With r²SCAN, we obtain for Pa2MoSi2 in P4/mbm a Si–Si nearest-neighbor distance of 2.42 Å, a shortest Mo–Si distance of 2.66 Å and a shortest Pa–Si distance of 2.85 Å.